DFT results

formula, symmetry, theory, avg. mh* [m_e]
BeB₂CN₄, "Cm, monoclinic", "r2SCAN+rVV10, averaged at 300 K", 1.07
RaBaSn2O6, P-6m2, "r2SCAN, averaged at 300 K", 4.27